Q: What does DFT-PBEsol give for B2 RuAl (space group Pm3̄m, #221) (under biaxial strain of +1% in the (111) plane)?
A: The lowest optical phonon at the zone centre (negative if imaginary) is 306.4 cm⁻¹.

Q: What does PET-OMat-S (machine-learned potential) give for Pt5CoSi2Ge (space group Amm2)?
A: The lowest optical phonon at the zone centre (negative if imaginary) is 35.30 cm⁻¹.

Task: estimate the PET-OMat-S (machine-learned potential) result for trigonal Al1 As3 In2 (space group P3̄m1, #164).
Answer: lowest optical phonon at the zone centre (negative if imaginary) -36.64 cm⁻¹

Q: What does GFN1-xTB (tight binding) give for 4H-GeC (under biaxial strain of -2% in the (0001) plane)?
A: The lowest optical phonon at the zone centre (negative if imaginary) is 100.2 cm⁻¹.

Q: What does SevenNet-l3i5 (machine-learned potential) give for monoclinic Co1 Fe2 Ni1 (space group P2/m, #10)?
A: The lowest optical phonon at the zone centre (negative if imaginary) is 106.7 cm⁻¹.

Task: estimate the Stillinger-Weber (force field) result for tetragonal ordered CdS₀.₅Se₀.₅ (space group P4̄m2, #115) (+2% strain along the [100] axis, no transverse cell relaxation).
Answer: lowest optical phonon at the zone centre (negative if imaginary) 115.9 cm⁻¹

Task: estimate the DFT-PBEsol result for orthorhombic O4 Si1 Ti1 (space group Cmmm, #65) ((010) biaxial strain, ε_∥ = -2.25%, ε_⊥ = 0).
Answer: lowest optical phonon at the zone centre (negative if imaginary) 119.6 cm⁻¹

Task: estimate the DFT-PBEsol result for tetragonal ordered AlP₀.₅Sb₀.₅ (space group P4̄m2, #115) (sheared by +1.2% between the [110] and [001] axes).
Answer: lowest optical phonon at the zone centre (negative if imaginary) 90.44 cm⁻¹

Task: estimate the PET-MAD-S 1.6 (machine-learned potential) result for tetragonal ordered AlP₀.₂₅Sb₀.₇₅ (space group P4̄m2, #115) (sheared by +1.5% between the [001] and [110] axes).
Answer: lowest optical phonon at the zone centre (negative if imaginary) 61.69 cm⁻¹

Task: estimate the GFN1-xTB (tight binding) result for 2H-WSe2 (space group P63/mmc) (at 3 GPa).
Answer: lowest optical phonon at the zone centre (negative if imaginary) 31.72 cm⁻¹

Task: estimate the vdW-DF-cx result for 1T-SnS₂ (under biaxial strain of +1% in the (0001) plane).
Answer: lowest optical phonon at the zone centre (negative if imaginary) 197.8 cm⁻¹

Q: What does PET-OMAD-S (machine-learned potential) give for tetragonal C1 N1 Zr2 (space group P4/mmm, #123)?
A: The lowest optical phonon at the zone centre (negative if imaginary) is 208.8 cm⁻¹.